Simulation summary

Compound; Symmetry; Theory; Remark; Band-gap shift per unit pressure [meV/GPa]; Calculated dE_g/d ln V [eV]; Calculated direct-gap volume deformation potential aV [eV]; B [GPa]
TiO(SeO4); C2/c; r2SCAN; -; 21.8; -1.06; -0.91; 48.6
cubic antiperovskite Sr3GeO; Pm-3m; r2SCAN+rVV10; -; -29.1; 1.54; 1.54; 52.9
AlZrSbO6; P4_2nm; r2SCAN; -; 14.4; -3.08; -3.08; 213
TbMoO4F; P2_1/c; r2SCAN; 4f levels left out; 5.0; -0.46; -0.46; 91.6
C14H30CoN2O16; P-1; r2SCAN+U+rVV10; -; -163; 4.65; 4.62; 28.5
lead(II) hexanoate (C12H22O4Pb); P-1; r2SCAN+rVV10; -; 58.7; -0.77; 0.34; 13.1
PtSiS; P2_13; r2SCAN; -; 14.5; -2.31; -1.90; 159
C5H11NO5S; P-1; r2SCAN+rVV10; -; 12.8; -0.19; -0.89; 15.0
LiMg2RuH7; P63/mmc; r2SCAN; -; 15.0; -0.87; -0.87; 58.1
GeSb4Se7; P-3m1; r2SCAN+rVV10; -; -146; 5.02; 5.02; 34.3
Sc2Se2S; C2/m; r2SCAN; -; -74.7; 3.84; 3.28; 51.4
Ba3Te2F2; C2/m; r2SCAN+rVV10; -; -51.8; 1.98; 0.92; 38.1